Simulation summary

short-circuited TiN(111)/Pca2_1-Hf0.5Zr0.5O2(001)/TiN(111) heterostructure with each electrode terminated by its Ti plane, 8 cation planes thick, ordered alloy, rock-salt TiN strained to fit the film, abrupt single-domain model, polarization counted from cubic fluorite, polarized from bottom to top, with one added O atom between cation planes 6 and 7 from the bottom, one per 79 Å², neutral cell by RPBE on r2SCAN+rVV10 geometries (remark: not checked against measurements; the film became distorted at an interface) => formation energy of the added O (relative to O2 at 0 K, uncorrected) -3.90 eV